Computed values

1. Ir2HfAl [P4/mmm]: r2SCAN intensity reflection coefficient at 450 nm 48 %, intensity reflection coefficient at 550 nm 44 %, intensity reflection coefficient at 633 nm 41 %, intensity reflection coefficient at 650 nm 41 %
2. Ca5Ni3 [I4/mcm]: r2SCAN intensity reflection coefficient at 450 nm 53 %, intensity reflection coefficient at 550 nm 55 %, intensity reflection coefficient at 633 nm 59 %, intensity reflection coefficient at 650 nm 59 %